First-principles data

wurtzite CuH (10-10), film 9.8 angstroms in thickness by PBE -> ionization potential 4.38 eV